Simulation summary

| Compound | Case | Functional | Remark | Shortest Co-Mo distance from the solute [Å] | Shortest Co-O distance from the solute [Å] | Bader charge of the Co solute [e] | Hirshfeld magnetic moment of the Co solute [μB] | Voronoi volume of the Co solute [Å³] |
|---|---|---|---|---|---|---|---|---|
| Co segregant at the O-terminated Mo(110)/SiO2(0001) coincidence interface (SiO2 as α-quartz) | most stable site, one solute atom per 1.19 nm², matched at 17:6 surface cells, rotated by 4.7°, SiO2 strained by -0.9% and -4.3% | DFT (r2SCAN) | an idealized interface, with no sites tried inside the SiO2; the partner has distorted | 2.43 | 3.31 | -0.25 | 1.61 | 16.4 |